Calculated properties

trigonal HfSnS2Se2 (space group P-3m1)
functional: r2SCAN+D3(BJ)
hole effective mass (harmonic mean over directions): 0.288 m_0

trigonal CaAlGeH (space group P3m1)
functional: PBEsol
remark: doubtful: the gap is so narrow that the bands may be inverted
hole effective mass (harmonic mean over directions): 0.239 m_0

Sr2TlInCl2Br4 (space group Pm)
functional: rSCAN
hole effective mass (harmonic mean over directions): 2.329 m_0

rhombohedral LiLu2NbO6 (space group R3)
functional: TASK
remark: doubtful
hole effective mass (harmonic mean over directions): 2.501 m_0

triclinic Na2In2SiGe3O12 (space group P1)
functional: HLE16
remark: doubtful
hole effective mass (harmonic mean over directions): 4.646 m_0

orthorhombic CdMg2SeTe2 (space group C222)
functional: PBEsol
hole effective mass (harmonic mean over directions): 0.517 m_0

orthorhombic In2SbAsS6 (space group Pmn21)
functional: TASK
hole effective mass (harmonic mean over directions): 1.009 m_0

monoclinic ZnCdHgAsI3 (space group Pm)
functional: r2SCAN+D3(BJ)
hole effective mass (harmonic mean over directions): 0.399 m_0

orthorhombic RbNa2AgSO (space group Pmn21)
functional: PBEsol
hole effective mass (harmonic mean over directions): 2.146 m_0
G_Hill: 10.50 GPa
isotropic Young's modulus in the Voigt–Reuss–Hill (VRH) scheme: 27.65 GPa
highest phonon frequency at q = 0 for the cell used in the calculation: 584.5 cm⁻¹
Poisson's ratio (Voigt–Reuss–Hill average): 0.317
vL (polycrystal): 3.425 km s⁻¹

KLiMgSe2 (space group I-4m2)
functional: r2SCAN
hole effective mass (harmonic mean over directions): 0.968 m_0

monoclinic CsRbK2I4 (space group P2/m)
functional: BEEF-vdW
hole effective mass (harmonic mean over directions): 1.335 m_0
G_Hill: 5.35 GPa
isotropic Young's modulus in the Voigt–Reuss–Hill (VRH) scheme: 13.65 GPa
Poisson's ratio (Voigt–Reuss–Hill average): 0.275
vL (polycrystal): 2.333 km s⁻¹

trigonal CdZn3S3Se (space group P3m1)
functional: r2SCAN
hole effective mass (harmonic mean over directions): 0.401 m_0

triclinic Cd2GeSiAsP3 (space group P1)
functional: r2SCAN
hole effective mass (harmonic mean over directions): 0.228 m_0
highest phonon frequency at q = 0 for the cell used in the calculation: 458.9 cm⁻¹
mixing enthalpy with respect to I-4 Cd2GeSiP4 and I-4 Cd2GeSiAs4: 3.101 meV/atom

trigonal BaZn2P2 (space group P-3m1), in the SrZn2P2 lattice
functional: GLLB-SC
hole effective mass (harmonic mean over directions): 0.241 m_0

trigonal CsKSeS (space group P3m1)
functional: WC
remark: doubtful
hole effective mass (harmonic mean over directions): 1.826 m_0

Cs2TeBr4I2 (space group C2/m)
functional: PBEsol
remark: doubtful: it relaxed to a cell whose proportions differ from the given one's by over 8%
hole effective mass (harmonic mean over directions): 1.089 m_0
G_Hill: 5.94 GPa
isotropic Young's modulus in the Voigt–Reuss–Hill (VRH) scheme: 15.17 GPa
Poisson's ratio (Voigt–Reuss–Hill average): 0.277
vL (polycrystal): 2.039 km s⁻¹